Computed values

compound	symmetry	system	method	remark	result
amorphous indium gallium oxide with an atomic In:Ga ratio of 1:2	-	O atom (neighbours Ga at 1.80 Å (which has 3 O), Ga at 1.89 Å (4 O); 1.94 Å from the defect) at an O vacancy with one H 3.7 Å away (charge 0; as H on metal; the missing O was bonded to 3 Ga; the metals nearest to the vacant site are Ga at 1.8 Å, Ga at 1.9 Å, In at 2.7 Å, Ga at 2.9 Å and Ga at 3.8 Å)	HSE06 on r2SCAN geometries	a learned potential made the glass; this form is never the stable one in HSE06	local s spin magnetization inside the PAW sphere 0.010 electrons; np↑ − np↓ within the atomic PAW sphere 0.046 electrons
the reaction CH2NH* → CH2N* + H* on Al/Ru-terminated RuAl(110)	-	-	rev-vdW-DF2	not checked against measurements	reaction energy at infinite separation of the adsorbed species -0.58 eV
tetragonal BaO3Ti	No. 99	titanium-site platinum, using elemental reference phases for the atomic chemical potentials	rev-vdW-DF2 with HSE06 band edges	the perfect host is probably unstable at 0 K; not checked against measurements	E_form (EF at midgap) 8.19 eV; q minimizing the formation energy E_f(q) at EF = Eg/2 above the VBM 0.00 e
NV	No. 187	potassium diffusing by the vacancy mechanism, at a V lattice site with a paired V vacancy, rich limits bounded by the pure elements or by spontaneously forming vacancies, no competing compounds included	r²SCAN	this method missed its lab check; a structure wasn't relaxed in its final electronic state; diffusion in real samples may be far faster	V-rich activation energy for diffusion via equilibrium vacancies 6.30 eV; N-rich activation energy for diffusion via equilibrium vacancies 3.59 eV
hydroxylated (0001)-oriented α-Al2O3 slab with 5.1 singly coordinated and 5.1 bridging OH groups per nm²	-	C atom (in C9H24HfN3; bonded to 3 H and N; one of 3 alike) of the adsorbed product of the step O-H* + Hf(NEtMe)4 → O-Hf(NEtMe)3* + HNEtMe, coverage = 0.73/nm2	r2SCAN ΔSCF on r2SCAN+rVV10 geometries	its lab check passed, but had no case like this; the product may have lower forms	EB(C 1s) (adsorbate-free surface E_vac = 0, calibrated to one experimental line) 290.36 eV
ZrC	Fm-3m	Pd on Zr's site	PBEsol on r2SCAN geometries	not checked against measurements	solution energy of Pd relative to bulk Pd and bulk Zr 5.38 eV
gaseous GaCl2(hmds)	-	name: (bis(trimethylsilyl)amido)dichlorogallium	ωB97X-D3(BJ)	-	E_ZPE 6.340 eV
amorphous In2O3	-	In atom (bonded to 6 O at 2.06 to 2.44 Å) (the higher in coupling of 2 such), defect-free, quenched sample 6	r²SCAN	such values missed their lab check, which had only other elements; a learned potential made the glass	C_Q(¹¹⁵In) 177 MHz; EFG tensor asymmetry 0.56
bare W(110)	-	C atom (in CH3; bonded to 3 H, and to 3 W of the surface) of the adsorbed product of the step InMe3 → InMe2* + Me*, coverage 0.88 per nm²	PBEsol ΔSCF on r2SCAN+rVV10 geometries	not checked against measurements; the product may have lower forms	ΔBE(C 1s) vs. C bonded to 3 H and In in InMe3(g) (adsorbate-free surface work function added) 0.00 eV
HfO4Zr	No. 7	hafnium-site silver, polar orthorhombic phase, Hf and Zr in alternate (001) planes, charge -2, spin 1/2, about C1 symmetry, nucleus: O with 2 Zr at 2.11 to 2.29 Å and 2 Hf at 2.15 to 2.24 Å, 4.5 Å from the atom with the most spin	HSE	-	¹⁷O A_iso -3.70 MHz; anisotropic ¹⁷O hyperfine coupling constant b (A∥ = a + 2b) -1.84 MHz; ¹⁷O quadrupole coupling constant -1.53 MHz; asymmetry parameter of the electric-field-gradient (EFG) tensor 0.27; Voronoi spin population of the atom 0.010 electrons; Np↑ − Np↓ in the atom's PAW sphere 0.009 electrons
clean Cu2O(111)	-	C atom (bonded to 3 H and Si; one of 3 alike) of intact adsorbed SiMe3Cl, coverage = 0.81/nm2	r2SCAN on r2SCAN+rVV10 geometries	another termination may be more stable; the surface is metastable, as it has a lower form; includes a rearrangement of the slab; at best metastable, as a reacted form is lower	C Bader charge (ground state) -0.81 e; Bader charge on C in the core-hole state, including the charge of the hole -1.45 e; ΔN_Bader of the adsorbate (core-hole state minus ground state, overestimates charge transfer) 0.12; initial-state ΔBE(C 1s) range across like atoms (max − min) 0.31 eV
amorphous multicomponent oxide with In, Ga and Zn cations in a mole ratio of 3:1:1	-	O atom (bonded to 3 In; 3.32 Å from the defect) at an O vacancy (charge +2; the missing O was bonded to 2 In and 1 Ga; nearest metals Ga at 2.1 Å, In at 2.2 Å, In at 2.3 Å, In at 3.2 Å and Zn at 3.3 Å)	LAK on r2SCAN geometries	such values missed their lab check; a learned potential made the glass; includes a lasting rearrangement of the glass; the sign means little, as η is near 1	oxygen-17 quadrupolar coupling C_Q 3.53 MHz
bare (0001) β-Si3N4	-	N atom (bonded to 2 C and Ta, and to Si of the surface; N-C 1.49 to 1.50 Å, N-Ta 2.38 Å, N-surface Si 1.85 Å) of intact adsorbed Ta(NMe2)5, coverage = 0.67/nm2	r2SCAN+rVV10	the surface is metastable, as it has a lower form; at best metastable, as a reacted form is lower	height relative to the topmost heavy atom of the surface before adsorption 1.5 Å
bare Ir(111) surface	-	band of the C-C stretch of CH bonded to two C and Pt (mixed with the bend of CH bonded to two C and Pt; the 3rd highest in wavenumber of 3 such; one mode per cell) at the reacting site after the step Pt(MeCp)Me3 → C9H15Pt* + H* (Pt(MeCp)Me3 dissociates at a C-H bond of the ring's methyl), A_cell = 1.0 nm²	GGA-PBEsol	the product may have lower forms	mean length of the bonds involved in the stretch 1.470 Å
single Ga atom adsorbed on Ti(0001)	-	-	GGA-PBEsol	the same calculation in r2SCAN+rVV10 missed its lab check on metal adatoms; the program warned about an electronic state	adsorption energy relative to the free atom (negative = bound) -3.661 eV
amorphous multicomponent oxide with In, Ga and Zn cations in a mole ratio of 1:3:6	-	Ga atom (bonded to 4 O at 1.82 to 1.87 Å), defect-free quenched configuration #6	HSE06 on r2SCAN geometries	such values missed their lab check; a learned potential made the glass	NQCC C_Q for Ga-71 10.5 MHz
the gas-phase oxidative addition Ru(C6H6) + SiHCl3 → RuH(SiCl3)(C6H6)	-	-	ωB97M-V//ωB97X-D3(BJ) (ωB97X-V for some structures)	this method missed its lab check on transition metals' reaction enthalpies; an atom bridges the metal and another atom in the product	reaction enthalpy ΔHr (298 K) -243.8 kJ/mol; reaction free energy ΔG at 100 °C and 1 bar -179.6 kJ/mol; reaction free energy ΔG at 200 °C and 1 bar -161.5 kJ/mol; reaction free energy ΔG at 300 °C and 1 bar -143.5 kJ/mol; reaction free energy ΔG at 400 °C and 1 bar -125.5 kJ/mol
clean (101)-oriented anatase-type TiO2 surface	-	surface Ti atom (bonded to 5 O, and to C of the adsorbate; 0.7 Å below the adsorbate-free surface's top heavy atom) beside intact adsorbed pyrrole, coverage = 0.86/nm2	HSE06 ΔSCF on r2SCAN+rVV10 geometries	less sure, as electrons probably drifted into a level that the hole pulls down; less sure for a transition metal in a compound	titanium 2p3/2 core-electron binding energy shift (ΔCEBE) from the same level in the substrate -0.19 eV
monoclinic HfO2	P21/c	Sc on Hf's site next to Sn on Hf's site, charge -1, atom: O with 1 Sn at 2.08 Å, 2 Hf at 2.16 to 2.21 Å and 1 Sc at 2.33 Å, 2.1 Å from the defect	r2SCAN ΔSCF	such values missed their lab check	O 1s core-level shift relative to the same site in the perfect crystal -0.24 eV; O 1s core-level shift with respect to the site-averaged pristine bulk value 0.00 eV; initial-state contribution to the O 1s core-level shift relative to the same site in the perfect crystal -0.12 eV; core-hole screening component of the oxygen 1s XPS chemical shift vs. the same crystallographic site in the defect-free crystal -0.12 eV
isolated slab with 6 metal-atom layers built from bulk P21/c Hf0.5Zr0.5O2 in the (-111) orientation	-	Hf and Zr in alternate planes, 2×1 cell, bare, doped with 2 Y for Hf and 1 O vacancy per 88 Å² cell, dopants in the outermost cation layer	r2SCAN+rVV10	not checked against measurements	mean effective coordination number (ECoN) of Y 5.4; average bond length around yttrium 2.255 Å; ⟨q_Bader⟩ of Y 2.24 e; shortest Y–Y distance 3.91 Å; shortest Y–V_O distance 2.17 Å; average change in bond vectors far from the dopants 0.01 Å
monoclinic O2Zr	-	zirconium-site aluminum paired with oxygen-site carbon, q = +2, S = 1/2, 3-fold coordinated O site with a mean Zr–O distance of 2.09 Å, approximate C1 symmetry	HSE	-	total net spin on aluminum atoms 0.03 electrons; total net spin on carbon atoms 0.52 electrons; total net spin on oxygen atoms 0.27 electrons; total net spin on zirconium atoms 0.18 electrons
gaseous WFCl5	-	name: pentachlorofluorotungsten	binary-encounter-Bethe (BEB) theory on G0W0 levels//ωB97X-D3(BJ)	not checked against measurements	rate coefficient for ionization by electron impact (Maxwell–Boltzmann distribution, k_BT_e = 2 eV) 3.4e-16 m³/s; rate coefficient for ionization by electron impact (Maxwell–Boltzmann distribution, k_BT_e = 3 eV) 3.6e-15 m³/s; rate coefficient for ionization by electron impact (Maxwell–Boltzmann distribution, k_BT_e = 5 eV) 2.7e-14 m³/s; rate coefficient for ionization by electron impact (Maxwell–Boltzmann distribution, k_BT_e = 10 eV) 1.5e-13 m³/s
Si(100)-(2×1) slab fully Cl-capped at the dimers, one Cl per dimer atom	-	etch step Cl(g) → Cl (on its neighbour Si), with the surface's Si-Si parted (the first reaction of Cl• near the C-Si back bond of (*Si)2CCl2; once the site has reacted with 1 Cl2; C in place of the reacting Si atom), A = 1.18 nm² per surface cell	r2SCAN+rVV10	includes the strain of a crowded layer; the path was followed in a higher electronic state	length of the newly formed Si-Cl bond in the product 2.11 Å
wurtzite AlN	P63mc	B on Al's site next to Li on Al's site, charge 0, spin 1, about C1 symmetry, nucleus: N with 1 B at 1.61 Å, 2 Al at 1.96 to 1.98 Å and 1 Li at 2.33 Å, with the most spin	HSE	-	isotropic hyperfine parameter A_iso of ¹⁴N 13.1 MHz; nitrogen-14 anisotropic hyperfine parameter (A∥ − a)/2 18.1 MHz; e²Qq/h (¹⁴N) 4.86 MHz; asymmetry parameter of the electric-field-gradient (EFG) tensor 0.43; Voronoi spin population of the atom 0.767 electrons; integrated s spin density inside the atomic PAW sphere 0.019 electrons
Ge4S3Se	No. 2	germanium-site carbon, ordered alloy phase, 2i site with 2 S and 1 Se in the first coordination shell, ⟨d⟩ = 2.47 Å, atoms exchanged with pure-element reservoirs	HSE	not checked against measurements	E_form (EF at midgap) 3.89 eV; q minimizing the formation energy E_f(q) at EF = Eg/2 above the VBM 0.00 e; defect formation energy of the +2 charge state for EF at the valence band edge 2.81 eV; defect formation energy of the +1 charge state for EF at the valence band edge 3.12 eV; defect formation energy of the 0 charge state for EF at the valence band edge 3.89 eV; defect formation energy of the -1 charge state for EF at the valence band edge 4.95 eV
interstitial H in amorphous In-W-Zn-O with an In:W:Zn atomic ratio of 3:1:2	-	average over sites	r²SCAN	a learned potential made the glass; not checked against measurements	smallest single-jump barrier for the proton to move to another O, charge +1 0.70 eV; minimum one-step migration barrier of H from a metal cation to a lattice oxygen, giving OH, in the -1 charge state 0.95 eV
two-layer HfSSe on HfSe2 heterostructure in the AbC BaC stacking, with S-Hf-Se sequence from the bottom in the top layer	-	stacking notation starts at the bottom, capitals mark anions, common in-plane lattice imposed on the layers	LDA	not checked against measurements	total energy relative to the AbC AcB stacking -1.61 meV per unit cell; vdW gap d_vdW (atomic plane to atomic plane) 2.947 Å; potential step ΔV (upper minus lower vacuum) -114.6 mV; frequency of the shearing vibration between rigid layers 11.6 1/cm; layer-breathing mode (LBM) frequency for rigid layers 29.6 1/cm
the product complex of the gas-phase abstraction Ru(CH2CHCH2)2(cod) + CH3 → Ru(cyclo[CH2CH2CHCHCH2CHCHCH])(CH2CHCH2)2 + CH4	-	doublet; cod: 1,5-cyclooctadiene	ωB97M-V//ωB97X-D3(BJ)	not checked against measurements	enthalpy change from the free reactants at 298 K -60.1 kJ/mol
titanium-doped tetragonal-phase Hf0.25Zr0.75O2 (P42/nmc), doping level 3.12% of cation sites	-	unstressed, disorder represented by a single Zr24Hf7TiO64 quasirandom cell	r2SCAN+rVV10	this method missed its lab check	relative energy with respect to the ferroelectric Pca2_1 phase 33.3 meV per formula unit
the gas-phase ion-pair formation e⁻ + Ru(NMe2)2 → Ru(NMe2)⁻ + NMe2⁺ (rearranged) + e⁻	-	-	CCSD(T)//ωB97X-D3(BJ)	not checked against measurements	minimum energy thermochemically required for the reaction at 0 K 8.03 eV
NiSi	Pnma	free-standing 2.04 nm diameter [010] nanowire, 92 atoms per repeat, as Ni46Si46	RPBE on rescaled r2SCAN geometries	this method missed its lab check on elements' work functions	work function 4.56 eV
Hf-site Zn near the a-HfO2/a-InGaZn4O7 interface	-	5.9 Å deep in the a-HfO2 layer measured from interface 1, bonded to 6 O	HSE	one site in one model; includes a wider rearrangement of the stack; involves a charge at which the stack's own anions bond to each other; not converged with the cell's size; this method missed its lab check	Fermi level above the amorphous InGaZn4O7 VBM at which charge states 0 and -2 have equal formation energy 1.79 eV; thermodynamic transition level (0/-2), energy below the conduction band minimum of amorphous InGaZn4O7 0.68 eV; Fermi level above the amorphous HfO2 VBM at which charge states 0 and -2 have equal formation energy 1.66 eV; thermodynamic transition level (0/-2), energy below the conduction band minimum of amorphous HfO2 3.89 eV